{"formula": "hydrogenated amorphous silicon carbonitride (SiCN:H) with 39% H (modelled as Si36N22C28H54)", "case": "reaction Si-C + H2O → Si-OH + H-C of one molecule with one Si-C bond, at one 1.89 Å bond picked for a low product, with the attacked Si bonded to 1 H, 1 N and 2 C, and the leaving C to 1 H and 3 Si at angles of 90°, 110° and 146° to the bond, before the molecule comes", "xc": "r2SCAN+rVV10", "remark": "the glass is a bond-switching model", "Bader effective charge of the Si being attacked [e]": 2.83, "partial charge (Bader) on the leaving C [e]": -2.11}